formula  space group  case  functional  remark  computed band gap [eV]
TiPtGe2  Pmn21  (100) surface, 3.7 Å film  PBE  doubtful: the gap is so narrow that the bands may be crossed or inverted  0.03